gallium mononitride, nitrogen-on-gallium antisite defect (N_{Ga}), charge +3, spin 1/2, about Cs symmetry, nucleus: Ga with 4 N at 1.93 to 1.95 Å, 1.95 Å from the atom with the most spin / PBEsol on HSE06 geometries / quadrupole coupling eQVzz/h of ⁶⁹Ga: 10.2 MHz / net spin on the atom (in its Voronoi cell): 0.001 electrons